Calculated properties

With r2SCAN+rVV10, we obtain for the (0 1 0) facet of caustic soda (NaOH) [No. 36] an ionization potential (same functional as the slab calculation) of 4.18 eV and an EA (slab functional) of -0.10 eV.
Calculations on the (1 1 0) facet of thorium oxide (ThO2) [No. 225] with r²SCAN yield an ionization potential (same functional as the slab calculation) of 5.01 eV and an EA (slab functional) of 0.08 eV.
Calculations on the (0 0 1) facet of KLiY2O4 [No. 10] with r²SCAN yield an ionization potential (same functional as the slab calculation) of 4.97 eV and an EA (slab functional) of 0.22 eV.
With r2SCAN+rVV10, we obtain for the (0 1 1) facet of Tl2SnCl4F2 [No. 12] (against: GaAs) an ionization potential (same functional as the slab calculation) of 7.17 eV and an EA (slab functional) of 3.86 eV.
With r2SCAN+rVV10, we obtain for the (100) surface of K6CuAsO2 [C2/m] an ionization potential (same functional as the slab calculation) of 1.77 eV and an EA (slab functional) of 0.65 eV.
Calculations on the (110) surface of BeTe [F-43m] with r2SCAN+rVV10 yield an ionization potential (same functional as the slab calculation) of 5.44 eV and an EA (slab functional) of 3.15 eV.
Calculations on the (2 0 -1) facet of cadmium(II) chloride (CdCl2) [No. 12] (against: Si) with r2SCAN+rVV10 yield an ionization potential (same functional as the slab calculation) of 8.19 eV and an EA (slab functional) of 4.54 eV.
With r2SCAN+rVV10, we obtain for the (0 0 1) facet of Bi2ThO4Cl2 [No. 139] an ionization potential (same functional as the slab calculation) of 7.83 eV and an EA (slab functional) of 5.14 eV.
Calculations on the (01-12) facet of aluminium arsenate (AlAsO4) [No. 155] with r2SCAN+rVV10 yield an ionization potential (same functional as the slab calculation) of 9.56 eV and an EA (slab functional) of 5.57 eV.
With r2SCAN+rVV10, we obtain for the (0 1 0) facet of HfSnO4 [No. 65] an ionization potential (same functional as the slab calculation) of 7.88 eV and an EA (slab functional) of 4.81 eV.